[rev-vdW-DF2//r2SCAN+rVV10] fluorine-passivated wurtzite ZnO(10-10) with 11.9 fluorine atoms per nm², ligand transfer F* + SiCl2(CH3)2 → Cl* + SiFCl(CH3)2, which hands Cl to a top Zn atom (originally bonded to 4 F and 1 O), in-plane supercell area: 1.34 nm2 (remark: not checked against measurements; the surface is metastable, as it has a lower form): energy of the most strongly bound state found (relative to the separated reactants) = -1.44 eV, reaction energy (from the most strongly bound state found to the separated products) = 0.49 eV
[HSE06-D3(BJ)//r2SCAN+rVV10] α-AlF3(11-20), ligand transfer F* + B(CH3)3 → CH3* + BF(CH3)2, which hands CH3 to a top Al atom (originally bonded to 5 F), 1.39 nm² cell (remark: not checked against measurements): energy of the most strongly bound state found (relative to the separated reactants) = -0.87 eV, reaction energy (from the most strongly bound state found to the separated products) = 1.04 eV
[RPBE//r2SCAN+rVV10] LaF₃ (0001), ligand transfer F* + SiHCl(CH3)2 → Cl* + SiHF(CH3)2, which hands Cl to a top La atom (originally bonded to 9 F), in-plane supercell area: 1.33 nm2 (remark: not checked against measurements): energy of the most strongly bound state found (relative to the separated reactants) = -0.17 eV, reaction energy (from the most strongly bound state found to the separated products) = -0.10 eV